Simulation summary

Calculations on LiZn(111) [Fd-3m]/PbTiO<sub>3</sub>(100) [P4mm] with r2SCAN+rVV10 (remark: this method failed a lab check: work of separation) yield a work per unit area to separate the interface into two free surfaces of 1.63 J/m². With r2SCAN+rVV10, we obtain for ZrTe(11-20) [P-6m2]/BaF<sub>2</sub>(111) [Fm-3m] (remark: this method failed a lab check: work of separation) a work per unit area to separate the interface into two free surfaces of 0.76 J/m². Calculations on LiPd(10-11) [P-6m2]/Sr<sub>3</sub>SiO<sub>5</sub>(110) [P4/ncc] with r2SCAN+rVV10 (remark: this method failed a lab check: work of separation) yield a work per unit area to separate the interface into two free surfaces of 1.37 J/m². With r²SCAN, we obtain for largely disordered Ag3La on amorphous ZrO2 (remark: a learned potential made the glass) a work function Φ of the detached electrode of 2.800 eV and an ideal work of separation with unrelaxed surfaces of 2.795 J/m².